Nd2(C3H2O6)3·6H2O (space group R32)
functional: r2SCAN+rVV10
E(VB) − E(VB−1): 0.00 eV

GeNaO5P (space group C2/c, monoclinic)
functional: r²SCAN
convex hull distance ΔE_hull: 0.0 meV atom⁻¹
cohesive energy E_c: 5.01 eV/atom
calculated density: 4.15 g/cm3

La7O7Se5V (space group Cmcm, orthorhombic)
functional: r²SCAN
formation energy per atom: -3.1 eV/atom

BiGaIn (space group P2_1/m, monoclinic)
functional: r2SCAN+rVV10
occupation n_6s per Bi atom: 1.7
band center ε_6s − E_F of occupied Bi states: -10.75 eV
occupation n_6p per Bi atom: 3.0
band center ε_6p − E_F of occupied Bi states: -3.01 eV

NbV (space group Pm-3m, cubic)
functional: r²SCAN
average Bader charge of Nb: -0.14 e
average Bader charge of V: 0.14 e

InSc2 (space group P-62m, hexagonal)
functional: r²SCAN
bare conduction-electron plasma energy E_p: 2.94 eV
smallest principal value of unscreened ħω_p: 1.45 eV
lowest plasmon energy: 13.01 eV
−Re(ε)/Im(ε) at a wavelength of 633 nm: 0.14
solar absorptance α_s (opaque): 46 %
visible light transmittance of a 10 nm film: 33 %

Na2NpO6V (space group C2/m, monoclinic)
functional: r²SCAN
calculated energy band gap: 0.7 eV

Au2SnTe3 (space group C2/m, monoclinic)
functional: r2SCAN+rVV10
electric field gradient V_zz at Sn: -11.3 ×10²¹ V/m²
asymmetry parameter of the electric field gradient at Sn: 0.36